First-principles data

Sr8Cd2In2Sn3Si in Fmm2
functional: PBEsol
enthalpy of mixing ΔH_mix from the Pmm2 end members Sr4CdInSi2 and Sr4CdInSn2: 4.671 meV/atom

Sr4CdInSnSi in Cm
functional: LDA
remark: doubtful: it includes the strain energy of another functional's geometry
enthalpy of mixing ΔH_mix from the Pmm2 end members Sr4CdInSi2 and Sr4CdInSn2: 6.146 meV/atom